{"compound": "ferroelectric orthorhombic hafnium oxide", "system": "Mg on the Hf site (MgHf)", "method": "hybrid DFT (HSE06)", "remark": "the host may rearrange around Mg_Hf(0)", "metastable (0/-) acceptor level above the valence band [eV]": 1.17, "metastable (0/-) acceptor level below the conduction band [eV]": 4.91}
{"compound": "m-zirconia", "system": "La-Sr pair (LaZr–SrZr)", "method": "DFT (r2SCAN)", "remark": "the host may rearrange around La_Zr–Sr_Zr(-1)", "metastable (-/2-) double acceptor level above the valence band [eV]": 1.33}